Computed values

We ran r2SCAN on Ti7Zn (space group I4/mmm) and found that its maximum ρλ over the transport axes is 30.8 ×10⁻¹⁶ Ω m². We ran r2SCAN on Pd7GaGe2 (space group I4/mmm) and found that its maximum ρλ over the transport axes is 19.2 ×10⁻¹⁶ Ω m². We ran r2SCAN on Nb2Mn3Ru (space group P6_3/mmc) and found that its maximum ρλ over the transport axes is 26.5 ×10⁻¹⁶ Ω m². When SrCu5Zn7 (space group Imm2) is calculated with r2SCAN, the maximum ρλ over the transport axes is 13.7 ×10⁻¹⁶ Ω m². We ran r2SCAN on Cu4NiSe4 (space group I-42m) and found that its maximum ρλ over the transport axes is 35.0 ×10⁻¹⁶ Ω m². When Sc3PdPt2Ga3 (space group P-62m) is calculated with r2SCAN, the maximum ρλ over the transport axes is 22.8 ×10⁻¹⁶ Ω m². When Nb10Ge6P (space group P-31m) is calculated with r2SCAN, the maximum ρλ over the transport axes is 23.9 ×10⁻¹⁶ Ω m². When Hf4C2S (space group R-3m) is calculated with r2SCAN, the maximum ρλ over the transport axes is 152 ×10⁻¹⁶ Ω m² and the transport spin polarization is 25 %. When La3Mg4In4 (space group Immm) is calculated with r2SCAN, the maximum ρλ over the transport axes is 69.4 ×10⁻¹⁶ Ω m². We ran r²SCAN+rVV10 on Mg2In5Bi4 (space group P2/m) and found that its maximum ρλ over the transport axes is 28.8 ×10⁻¹⁶ Ω m². We ran r2SCAN on La2Pt2Au3 (space group C2/m) and found that its maximum ρλ over the transport axes is 30.3 ×10⁻¹⁶ Ω m². When Cs4ThNp3Se8 (space group R-3m) is calculated with r²SCAN+rVV10, the maximum ρλ over the transport axes is 99.1 ×10⁻¹⁶ Ω m² and the transport spin polarization is 76 %. When Sc3TeSe (space group P2_1/m) is calculated with r2SCAN, the maximum ρλ over the transport axes is 72.2 ×10⁻¹⁶ Ω m². When Zr3Fe2In3 (space group P-62m) is calculated with r2SCAN, the maximum ρλ over the transport axes is 42.5 ×10⁻¹⁶ Ω m² and the transport spin polarization is 42 %. We ran r2SCAN on Zr2Fe (space group C2/m) and found that its maximum ρλ over the transport axes is 38.1 ×10⁻¹⁶ Ω m². When Ag2AsTeS4 (space group P1) is calculated with r²SCAN+rVV10, the maximum ρλ over the transport axes is 428 ×10⁻¹⁶ Ω m². We ran r2SCAN on Y2CuGa2 (space group C2/m) and found that its maximum ρλ over the transport axes is 44.1 ×10⁻¹⁶ Ω m². We ran r2SCAN on FePd5Au2 (space group I4/mmm) and found that its maximum ρλ over the transport axes is 12.2 ×10⁻¹⁶ Ω m² and its transport spin polarization is 53 %. We ran r2SCAN on La3Rh2Ga3 (space group P-62m) and found that its maximum ρλ over the transport axes is 26.2 ×10⁻¹⁶ Ω m². When Au2ZnIn2 (space group Pmmn) is calculated with r2SCAN, the maximum ρλ over the transport axes is 17.0 ×10⁻¹⁶ Ω m². When MgPd3P (space group P21/c) is calculated with r2SCAN, the maximum ρλ over the transport axes is 33.3 ×10⁻¹⁶ Ω m². When La2YPt2AgIn3 (space group Amm2) is calculated with r2SCAN, the maximum ρλ over the transport axes is 44.4 ×10⁻¹⁶ Ω m². We ran r2SCAN on CrCo5 (space group Amm2) and found that its maximum ρλ over the transport axes is 14.5 ×10⁻¹⁶ Ω m² and its transport spin polarization is -6 %. When La2Zn17 (space group R-3m) is calculated with r2SCAN, the maximum ρλ over the transport axes is 22.3 ×10⁻¹⁶ Ω m². We ran r2SCAN on MgCu5Au7 (space group Imm2) and found that its maximum ρλ over the transport axes is 13.2 ×10⁻¹⁶ Ω m². When Sn2PTe (space group R-3m) is calculated with r²SCAN+rVV10, the maximum ρλ over the transport axes is 14.5 ×10⁻¹⁶ Ω m². We ran r2SCAN on Au2ZnGa8 (space group C2/m) and found that its maximum ρλ over the transport axes is 16.6 ×10⁻¹⁶ Ω m². We ran r²SCAN+U+rVV10 on Ag5MnCl8 (space group I-4) and found that its maximum ρλ over the transport axes is 66.8 ×10⁻¹⁶ Ω m² and its transport spin polarization is 0.0 %. When Sc3TaCo4 (space group Pmmm) is calculated with r2SCAN, the maximum ρλ over the transport axes is 29.2 ×10⁻¹⁶ Ω m² and the transport spin polarization is 54 %. When SrNb3Se6 (space group P6_3/mcm) is calculated with r²SCAN+rVV10, the maximum ρλ over the transport axes is 107 ×10⁻¹⁶ Ω m². When Fe2Zn3 (space group I4/mmm) is calculated with r2SCAN, the maximum ρλ over the transport axes is 12.4 ×10⁻¹⁶ Ω m² and the transport spin polarization is 60 %. When IrCuZn3 (space group C2/m) is calculated with r2SCAN, the maximum ρλ over the transport axes is 22.8 ×10⁻¹⁶ Ω m².